According to r2SCAN meta-GGA, Ag2Au8Ga (C2/m) has an ε″ (interband, 0.5 eV) of 125, an ε″ (interband, 0.75 eV) of 72, an ε″ (interband, 1 eV) of 36, an ε″ (interband, 1.25 eV) of 19, an ε″ (interband, 1.5 eV) of 11 and an ε″ (interband, 2 eV) of 5.8.
According to r2SCAN meta-GGA, orthorhombic Sc<sub>6</sub>MgCu<sub>5</sub> (Cmmm, no. 65) has a ΔH<sub>f</sub> of -0.2 eV per atom.
At the r2SCAN meta-GGA level, orthorhombic Ca<sub>2</sub>PtB<sub>10</sub> (Pbam, no. 55) shows a DOS at E<sub>F</sub> with SOC of 0.04 per eV per atom and a cohesive energy including spin-orbit coupling of 5.98 eV per atom.
According to r2SCAN+U shifted to the HSE06 gap, monoclinic TmMoO<sub>4</sub> (C2/c, no. 15) has a refractive index in the long-wavelength limit of 2.28, a high-frequency relative permittivity of 5.18, a refractive index at 589 nm of 2.38, a birefringence Δn at long wavelengths of 0.154, a birefringence at a wavelength of 589 nm of 0.168 and a direct absorption onset at α = 1 μm⁻¹ of 2.23 eV.
At the r2SCAN+U level, monoclinic Sr<sub>2</sub>MnNbO<sub>6</sub> (C2/c, no. 15) shows an average electron effective mass of 1.20 m_0.
At the r2SCAN+rVV10 level, rhombohedral InSbTe<sub>2</sub> (R3m, no. 160) shows a reflection dip wavelength λ<sub>dip</sub> of 520 nm and a reflectivity at the dip wavelength of 64 %.
At the r2SCAN+U+rVV10 level, KAgFe2Br8 (P-3) shows a ΔH<sub>f</sub> of -0.8 eV per atom.
According to r2SCAN meta-GGA, orthorhombic PdAg<sub>2</sub>Au<sub>4</sub> (Cmmm, no. 65) has a density of states at the Fermi energy of 0.32 per eV per atom.